First-principles data

## Ba4Nb2O9 (P63/m)
r²SCANh results
calculated Eg (direct): 4.98 eV
calculated E_gap with SO coupling: 4.98 eV
ρ: 5.52 g cm⁻³
energy relative to the most stable decomposition products: -8 meV atom⁻¹